Calculated properties

1. α-cristobalite SiO2(101) with 4.9 single silanols per nm², band of the Si-O stretch of O bonded to Ru and Si (one mode per cell) at the reacting site before the step O-Ru(EtCp)* + N2H4 → O-Ru(NHNH2)* + EtCpH (earlier: Ru(EtCp)(dmpd) binds at O-H and loses dmpd as Hdmpd; dmpd = 2,4-dimethylpentadienyl), 1.6 nm² cell: DFT (PBEsol) (remark: not checked against measurements; another conformer than in r2SCAN+rVV10) infrared intensity (per cell, field normal to the surface) 100 km/mol
2. non-polar orthorhombic (Pbcn) HfO2 with Si on 6.25% of the cation sites and Ti on 6.25% of the cation sites, stress-free, one quasi-random Hf28Si2Ti2O64 cell: r²SCAN+rVV10 (remark: not checked against measurements; the polar phase is strongly distorted) energy relative to the polar Pca21 phase 16.6 meV per formula unit
3. Mg at the Σ3 STGB (boundary plane (111), tilt axis [1$\bar{1}$0]) in bcc W, substitutional solute on the W site, 5.75 atoms nm⁻²: PBEsol + Landauer transport (remark: the same calculation in r2SCAN missed its lab check on pure metals' clean boundaries; may not be converged) specific resistance added to the clean boundary's 0.99 fΩ m², specific resistance 2.40 fΩ m², mean electron reflection probability 69.1 %, Landauer conductance per area 0.2874 ×10¹⁵ S/m²
4. H$_{2}$PO$_{4}$⁻-induced Si–O bond breaking in the oxidized-SiGe model compound Si(OH)$_{3}$-OGe(OH)$_{3}$ in water, plus 3 explicit H2O, etchant conc. 1 M, proceeding associatively: B3LYP-D4/C-PCM (remark: this method missed its lab check) Gibbs energy rise at 25 °C (between the two points that set ωB97M-V's barrier) 69.8 kJ/mol
5. aqueous-phase Hf–O bond breaking by HF in the Hf(OH)$_{3}$-OTi(OH)$_{3}$ cluster modelling doped or mixed-composition HfO$_{2}$, explicit solvation by 3 further H2O, 1 mol dm⁻³ etchant, mechanism in which the metal first coordinates the new ligand: ωB97M-V/C-PCM//B3LYP-D4 (remark: this method missed its lab check; includes the metal's uptake of water; the metal may hold too few waters; forms with a further bridge, which can be much lower, were left out) Gibbs energy of the second intermediate relative to the separated reactants (with the bond whole and a new group other than water on the metal, 25 °C) -109.1 kJ/mol
6. low-density a-InGaZnO$_{4}$ (ρ = 5.24 g/cm³), In atom (bonded to 4 O; to 5 O without the defect; 1.73 Å from the defect) at an O vacancy with one H 3.7 Å away (charge -1; as H on metal; the missing O was bonded to 1 In and 2 Zn; the metals nearest to the vacant site are In at 1.7 Å, Zn at 1.8 Å, Zn at 1.9 Å, Zn at 2.5 Å and Zn at 3.2 Å): r2SCAN meta-GGA (remark: such values missed their lab check, which had only other elements; a learned potential made the glass; metals trap two of the electrons, and in HSE06 such forms are almost never as stable as charge +1) quadrupole coupling C_Q of ¹¹⁵In 335 MHz, field-gradient asymmetry η 0.20
7. hydroxylated cubic bixbyite In$_{2}$O$_{3}$(111) (3.4 bridging OH/nm²), surface In atom (bonded to 6 O; 1.7 Å below the adsorbate-free surface's top heavy atom) beside reacted HCl (split into Cl (on In) and H (on O)), surface coverage 0.56 nm⁻²: PBEsol ΔSCF on r²SCAN+rVV10 geometries (remark: its lab check passed, but had no case like this; its calibration, in a metal, may not carry over; other products may be lower) core-level In 3d5/2 binding energy (from the vacuum level of the adsorbate-free surface, calibrated to one measured line) 448.55 eV
8. a Ga dangling bond (backed by three N) with added S near the interface of Si3N4 on the polar faces of GaN, 0.6 Å into the GaN from interface 1, the Ga face, (0001), of GaN against Si3N4: TASK (remark: one site in one model; the glass itself may hold the carrier; a lower structure may be missing; the passivant also bonds to other atoms; its rebonding leaves an atom further out short of a bond; the same calculation in HSE06 missed its lab check) transition level above valence band of GaN (+2/+1) 0.29 eV
9. ferroelectric orthorhombic HfO$_{2}$, W at the Hf position, charge -3, spin 1/2, about C1 symmetry, nucleus: Hf with 7 O at 2.03 to 2.28 Å, 3.04 Å from the atom with the most spin: DD-PBE0 on HSE06 geometries (remark: hardly checked against measurements for such a metal; the electron may be partly the host's own; the isotropic part lacks core polarization) isotropic ¹⁷⁷Hf hyperfine coupling a -10.8 MHz, axial ¹⁷⁷Hf hyperfine coupling b (A∥ = a + 2b) 0.88 MHz
10. [AsO(C$_{2}$O$_{4}$)(OH)]²⁻ in aqueous solution, distorted seesaw, singlet, ligand bound by 2 carboxyl O; ligand, in any protonation state: oxalate: B3LYP-D4/C-PCM with no outer waters O-H bond length of the most positive H 0.974 Å, zero-point energy 106.7 kJ/mol, coordination number of As 4
11. non-crystalline SrTiO$_{3}$, reaction Sr-O + H2 → Sr-H + H-O of one molecule with one Sr-O bond, one Sr–O bond (2.54 Å, chosen for a low saddle-point energy), Sr under attack 7-fold coordinated by O, leaving O shared by 1 Ti and 3 Sr at 100°, 104° and 146° to the bond: r²SCAN+rVV10 (remark: barely checked against measurements; a learned potential made the glass; other bonds change too; probably about 0.2 eV too low, to judge by coupled cluster on molecules; the search is unsure in glasses with a metal; reducing the cations instead may be far more favourable; the attacked bond doesn't fully break) transition-state energy (relative to the free gas and the empty glass) 0.27 eV
12. amorphous indium-zinc oxide (1:2 In:Zn), O atom (bonded to 1 In and 3 Zn; 3.80 Å from the defect) at interstitial H (charge +1; as a hydroxyl; nearest metals Zn at 2.4 Å, Zn at 2.5 Å, Zn at 2.6 Å, In at 2.7 Å and Zn at 3.0 Å): HSE06 on r²SCAN geometries (remark: such values missed their lab check; a learned potential made the glass) quadrupole coupling C_Q of ¹⁷O 2.48 MHz